DFT results

ωB97M-V/SMD//B3LYP-D4 run on aqueous cleavage of the Si-Si bond of SiH-Si at a corner of a ten-atom cage cut from silicon and capped with H, as on a (111) face (a cluster model of silicon) by HF with H3O⁺, microsolvated by 3 additional H2O, c(preassociated etchant) = 1 mol/L, direct path without an adduct (remark: this method missed its lab check) finished: Gibbs free energy of the reactant complex relative to the separated reactants at 25 °C = 31.8 kJ mol⁻¹, Gibbs energy of activation Δ‡G at 25 °C referenced to the separated reactants (Si–F bond making, Si–Si bond breaking, 3 hydrogen transfers) = 153.7 kJ mol⁻¹, G_rel of the product complex (25 °C, reference: infinitely separated reactants) = -30.1 kJ mol⁻¹
r2SCAN run on bixbyite scandium(III) oxide, Al on the Sc site adjacent to a vacancy on the O sublattice (Al_{Sc}–V_{O}), charge +2, C1 symmetry, atom: the defect's Al, with 5 O as neighbours (remark: the structure may be metastable in r2SCAN) finished: largest eigenvalue of the on-site force-constant matrix (all other atoms held fixed) = 21.4 eV/Å², middle eigenvalue of the on-site force-constant matrix with all other atoms held fixed = 17.4 eV/Å², on-site force constant along the softest direction (all other atoms fixed) = 14.7 eV/Å²
PBEsol ΔSCF on r²SCAN+rVV10 geometries run on clean Mo(110) surface, C atom (bonded to H and 2 C, and to Mo of the surface; one of 2 alike) of intact adsorbed CpH, at a coverage of 0.89/nm² (remark: its lab check passed, but had no case like this) finished: C 1s core-level binding energy (CLBE, Fermi-level reference, aligned to one measured peak) = 284.53 eV
DD-r²SCAN run on 4H-silicon carbide, Mg on the Si site adjacent to vanadium on the Si site, energetically preferred configuration in each charge state (remark: not checked against measurements) finished: defect relaxation volume for q = 0 = 9.4 Å³, strain derivative of the formation energy in charge state 0 under tensile biaxial strain in the (001) plane = -259 meV/%, dE_f/dε for uniaxial stress ∥ [100] (ε > 0 in tension, q = 0, min. over orientations) = -157 meV/%, strain derivative of the defect formation energy for uniaxial stress along [100] (tensile strain positive), charge state 0, maximum over defect orientations = -76 meV/%
PBEsol with a finer k-mesh on r²SCAN+rVV10 geometries run on short-circuited W(110)/wurtzite Al0.67Sc0.33N(0001)/W(110) capacitor, 8 cation planes thick, ordered alloy with zigzag chains of the rarer cation, bcc W strained to fit the film, abrupt single-domain model, with 2/3 N added for each outermost cation at its top interface, at the top electrode (remark: the same calculation in r2SCAN+rVV10 missed its lab check; an electrode reconstructed; includes any change in the interface's bonding) finished: ΔΦB for electrons (P away from electrode − P toward electrode) = -0.13 eV
ωB97M-V/SMD//B3LYP-D4 with no outer waters run on aqueous [Ta(C6H12NO3)(OH)2], distorted octahedral, singlet, ligand bound by 3 alcohol O and 1 amine N; ligand, in any protonation state: triethanolamine finished: lowest Wiberg bond order from Ta to the ligand's alcohol O = 0.74, highest Wiberg bond order from Ta to the ligand's alcohol O = 0.85, Wiberg bond index (WBI) for Ta–N(amine) = 0.32, lowest Ta–OH WBI = 0.79, largest Ta–hydroxide Wiberg bond order = 0.90
ωB97X-D3(BJ) run on the gas-phase insertion VOCl3 + SiCl2 → VO(SiCl3)Cl2 (remark: a species has a lower, rearranged form) finished: 298 K reaction entropy at 1 bar = -163.0 J/(mol K), ΔZPE of reaction = 4.9 kJ mol⁻¹
HSE06 on r²SCAN geometries run on a-In–Ga–Zn–O with cation ratio In:Ga:Zn = 1:1:4, Zn atom (bonded to 4 O; 3.60 Å from the defect) at an O vacancy holding two H (charge +2; as one H on metal and a hydroxyl; the missing O was bonded to 1 In, 1 Ga and 2 Zn; nearest metals Ga at 1.9 Å, Zn at 2.0 Å, In at 2.6 Å, Ga at 3.3 Å and Zn at 3.5 Å) (remark: such values missed their lab check; a learned potential made the glass; the structure isn't a minimum in HSE06) finished: ⁶⁷Zn quadrupolar coupling constant C_Q = -30.0 MHz
r2SCAN run on zinc-blende SiGe, interstitial F atom adjacent to an interstitial O atom (F_{i}–O_{i}), an ordered alloy, charge +1, Cs symmetry, local vibrational mode: the highest of 5, mainly a stretch of Si-O finished: ν_harm(¹⁸O) − ν_harm(¹⁶O) for isotopic substitution of the defect O = -38.9 cm^-1, ²⁸Si→³⁰Si isotope shift of the harmonic frequency for one Si atom 1.61 Å from the defect's O = -9.2 cm^-1
PBEsol (partly with r²SCAN force constants) + T-matrix and Boltzmann transport run on indium(III) phosphide, Cl on the P site (Cl_{P}), uncharged, Cl shifted off its lattice site, akin to an interstitial next to a vacancy, 1E20 defects per cm³ (remark: the same calculation in r2SCAN missed its lab check; rough, as an atom is too loosely held to be harmonic) finished: κ_lat at 300 K with boundary scattering (L = 20 nm) = 2.80 W/mK, κ_lat at 300 K with boundary scattering (L = 100 nm) = 4.73 W/mK, κ_lat at 300 K with boundary scattering (L = 1000 nm) = 6.92 W/mK
r²SCAN+rVV10//rev-vdW-DF2 run on the reaction CHN(C)CHCHN* → CHCHN* + CHNC* on Co/Si-terminated CoSi2(110) (remark: not checked against measurements; the surface itself rearranges) finished: reaction energy E_rxn, non-interacting separate adsorbates = -0.54 eV
HSE06 on r²SCAN geometries run on a-In–Ga–Zn–O with cation ratio In:Ga:Zn = 10:1:1, O atom (bonded to 3 In; 2.61 Å from the defect) at an O vacancy with one H 2.5 Å away (charge -1; as H on metal; the missing O was bonded to 3 In and 1 Ga; the metals nearest to the vacant site are Ga at 1.6 Å, In at 2.1 Å, In at 2.2 Å, In at 2.4 Å and In at 3.6 Å) (remark: such values missed their lab check; a learned potential made the glass; the structure isn't a minimum in HSE06; metals trap two of the electrons, and in HSE06 such forms are almost never as stable as charge +1) finished: ¹⁷O quadrupole coupling constant (C_Q) = 6.19 MHz
r²SCAN+rVV10 run on free-standing (111) slab of polar orthorhombic (Pca21) Hf0.5Zr0.5O2 with 6 cation layers, polar c axis, alternate Hf and Zr layers, 1 × 2 in-plane cell, OH⁻/H⁺ passivation (2 of each, OH⁻ on the positive face, H⁺ on the negative face), 2 La-for-Hf substitution and 1 O vacancy per 91 Å² cell, dopants in the outermost cation plane at the negative face (remark: not checked against measurements; includes a lasting rearrangement of the host; sensitive to the arrangement of H; the k-mesh can miss a band edge) finished: ionisation potential at the positive polar surface = 6.58 eV, IP (P⁻ surface) = 5.39 eV, electron affinity (EA) on the face with positive polarisation charge = 2.56 eV, χ (P⁻ surface) = 1.36 eV, theoretical electronic band gap (counting any surface states) = 4.02 eV
DD-PBE0 on HSE06 geometries run on sapphire (aluminium oxide), Hf on the Al site adjacent to Y on the Al site (Hf_{Al}–Y_{Al}), charge 0, spin 1/2, about C3 symmetry, nucleus: O with 4 Al at 1.86 to 1.99 Å, 3.42 Å from the atom with the most spin, mean of 3 alike finished: ¹⁷O isotropic hyperfine coupling constant = -2.37 MHz, uniaxial hyperfine constant b of the oxygen-17 nucleus (A∥ = a + 2b) = -0.47 MHz, ¹⁷O nuclear quadrupole coupling e²Qq/h = 2.24 MHz, Voronoi spin population of the atom = 0.007 electrons
r²SCAN on HSE06 geometries run on hafnium orthosilicate in I4_1/amd, Al on the Si site adjacent to Si on the Hf site (Al_{Si}–Si_{Hf}), charge 0, spin 1/2, about C1 symmetry, nucleus: O with 1 Si at 1.78 Å and 1 Al at 1.87 Å, with the most spin (remark: a lower, rearranged state exists) finished: ¹⁷O nuclear quadrupole coupling e²Qq/h = 9.39 MHz, Voronoi spin population of the atom = 0.499 electrons
r²SCAN+rVV10 run on CO2 adsorbate on a substrate-free WS2 monolayer, coverage 0.72 × 10¹⁴ cm⁻², molecular state finished: distortion energy of the surface on adsorption = 0.00 eV, adsorbate deformation energy = 0.00 eV, interaction term of the adsorption energy, with adsorbate and surface in their deformed geometries = -0.18 eV, Ec^nl contribution to E_ads = -0.12 eV, adsorption-induced change in zero-point energy = 0.01 eV, harmonic wavenumber of the highest-frequency adsorbate mode = 2403 cm^-1